When AlAgGeO4 (#82) is calculated with AM05, the mean electronic relative permittivity is 3.243, the long-wavelength refractive index (mean over directions) is 1.801 and the birefringence (extraordinary less ordinary index) is -0.002.
When Ba2Sr3CaO6 (C2/m) is calculated with GGA-PBEsol, the mean electronic relative permittivity is 4.073 and the long-wavelength refractive index (mean over directions) is 2.018.
When ordered Mg0.25Cd0.25Zn0.5Te0.25Se0.75 (#8) is calculated with r2SCAN meta-GGA, the mean electronic relative permittivity is 6.121 and the long-wavelength refractive index (mean over directions) is 2.474.
We ran DFT-LDA on MgH4O2Cl2 (#12) and found that its mean electronic relative permittivity is 2.621 and its long-wavelength refractive index (mean over directions) is 1.619.